[r²SCAN+rVV10] ordered GeSe0.25S0.75 [Pm]: nearest-neighbour Ge–S distance = 2.36 Å, nearest-neighbour Ge–Se distance = 2.52 Å
[r2SCAN] Cu3SbSe4 [I-42m]: nearest-neighbour Cu–Se distance = 2.40 Å, nearest-neighbour Sb–Se distance = 2.61 Å
[r2SCAN] Cu2PO4 [P-1]: nearest-neighbour P–O distance = 1.51 Å, nearest-neighbour Cu–O distance = 1.85 Å
[r²SCAN+rVV10] BaSrMgP2 [Cmc21]: nearest-neighbour Mg–P distance = 2.60 Å, nearest-neighbour Sr–P distance = 2.98 Å, nearest-neighbour Ba–P distance = 3.17 Å